Computed values

At the DFT-r2SCAN level, the (010) face of double perovskite Ca₂AlNbO₆ (film thickness 5.4 Å) shows a γ_surf of 1.28 J/m2.
According to DFT-r2SCAN, Ba substituting for Cs in Cs2NaInH6 [Fm-3m] (1 in 8) has a lattice parameter along the a axis of 8.836 Å, a mean dopant-site bond length (CN = 12) of 2.947 Å and a relative change in mean atomic volume of -0.633 %.
At the DFT-r2SCAN level, Hf₄Ni₃Cu [Pm] shows a lattice parameter along the a axis of 5.316 Å, a unit-cell parameter b of 4.085 Å, a c of 6.475 Å, a calculated density of 12.20 g/cm³, a mean nearest-neighbour distance of 2.625 Å and a Cu–neighbour distance averaged over the 9 closest atoms of 2.683 Å.
According to DFT-r2SCAN, the V_Cr⁰ defect in CrCuAl₂ [P4/mmm] (32-atom supercell) has a mean density of states in a window of roughly ±0.4 eV centred on EF of 0.412 states/eV per atom, a spin polarization ratio near the Fermi energy of 6.14 %, a net spin magnetization integrated over the cell of 16.41 Bohr magnetons and a largest single-site spin moment (m_max) of 2.969 Bohr magnetons.
According to DFT (LDA), the (001) face of Ir₂Pt [Cmcm] (film thickness 9.6 Å) (remark: doubtful: it includes the strain energy of another functional's geometry) has a γ_surf of 3.06 J/m2.
According to r2SCAN+rVV10, the (112̄0) face of Ti₃MoC₄ [R3̄m] (film thickness 7.6 Å) has a γ_surf of 3.80 J/m2.
At the DFT-HSE06 level, LiMgLa2Au4Zn4 [C2/m] shows a V/N of 20.4 Å3/atom.
At the DFT-r2SCAN level, UWN4 [P4/mmm] shows a lattice parameter along the a axis of 3.596 Å, a c of 5.064 Å, a calculated density of 12.12 g/cm³, a mean nearest-neighbour distance of 2.174 Å and a W–neighbour distance averaged over the 8 closest atoms of 2.162 Å.
According to DFT-HSE06, the (112̄0) face of Cd₃ZnSTe₃ [R3m] (film thickness 11.0 Å) has an E_vac − E_CBM of 3.76 eV.
At the DFT (LDA) level, the (100) surface of La3Cu2Sn2 [Immm] (6.6 Å film) (remark: doubtful) shows a work function of 3.52 eV.
According to DFT-HSE06, the Cᵢ⁰ defect in Sc₂ZrGa₉ [P4/mmm] (48-atom cell, chemical potentials of the pure elements) (remark: doubtful: it includes the strain energy of another functional's geometry) has a ΔEf of 2.05 eV.
At the DFT-PBEsol level, the (100) surface of Y2Au2Pb [P42/mnm] (4.0 Å film) shows a γ_surf of 1.20 J/m2.